DFT results

r²SCAN+U gives Ni2SiO5 in P21/c a cell volume per atom of 10.8 Å³/atom.